Computed values

With ωB97X-D3(BJ), we obtain for the reactant complex of the gas-phase ligand exchange Pt(MeCp)(CH3)3 + Al(C2H5)3 → Pt(C2H5)(MeCp)(CH3)2 + Al(C2H5)2(CH3) (multiplicity = 1) a distance between the Al and C atoms that become bonded in the reaction of 3.20 Å and a Mayer bond order of the Al–C bond formed in the reaction of 0.04. Calculations on the reactant complex of the gas-phase ligand exchange Rh(EtCp)(CO)2 + AlH3 → RhH(CO)2 + AlH2(EtCp) (multiplicity = 1) with ωB97X-D3(BJ) yield a distance between the Al and C atoms that become bonded in the reaction of 3.13 Å and a Mayer bond order of the Al–C bond formed in the reaction of 0.07. With ωB97X-D3(BJ), we obtain for the reactant complex of the gas-phase ligand exchange AlH(CH3)Cl + AlH3 → AlH2Cl + AlH2(CH3) (singlet) a distance between the Al and C atoms that become bonded in the reaction of 3.94 Å and a Mayer bond order of the Al–C bond formed in the reaction of 0.00. Calculations on the reactant complex of the gas-phase ligand exchange Sc(MeCp)3 + AlCl3 → Sc(MeCp)2Cl + Al(MeCp)Cl2 (multiplicity = 1) with ωB97X-D3(BJ) yield a distance between the Al and C atoms that become bonded in the reaction of 2.13 Å and a Mayer bond order of the Al–C bond formed in the reaction of 0.67.